Computed values

1. neutral S atom interacting with a neutral Ir atom in vacuum, lowest electronic state found, the interaction energy over the bare nuclei's repulsion: scalar-relativistic r2SCAN (remark: not checked against measurements; lacks spin-orbit coupling, which matters here) screening function (1.6 Å apart) 8.1e-05, screening function (1.8 Å apart) -0.000352, screening function (2 Å apart) -0.000542
2. an isolated pair of neutral Na and Pd atoms, lowest electronic state found, the interaction energy over the bare nuclei's repulsion: scalar-relativistic r2SCAN (remark: not checked against measurements) screening function (0.5 Å apart) 0.0678, screening function (0.6 Å apart) 0.0456, screening function (0.7 Å apart) 0.0318, screening function (0.8 Å apart) 0.0226, screening function (0.9 Å apart) 0.0162, screening function (1 Å apart) 0.0115
3. neutral Be atom interacting with a neutral Ne atom in vacuum, lowest electronic state found, the interaction energy over the bare nuclei's repulsion: scalar-relativistic r2SCAN (remark: not checked against measurements) screening function (0.05 Å apart) 0.725, screening function (0.07 Å apart) 0.652, screening function (0.1 Å apart) 0.562, screening function (0.125 Å apart) 0.497, screening function (0.15 Å apart) 0.439, screening function (0.2 Å apart) 0.346
4. pair of neutral La atoms in vacuum, lowest electronic state found, the interaction energy over the bare nuclei's repulsion: scalar-relativistic r2SCAN (remark: not checked against measurements) screening function (0.35 Å apart) 0.0832, screening function (0.4 Å apart) 0.0654, screening function (0.45 Å apart) 0.0522, screening function (0.5 Å apart) 0.0409, screening function (0.6 Å apart) 0.0267, screening function (0.7 Å apart) 0.0187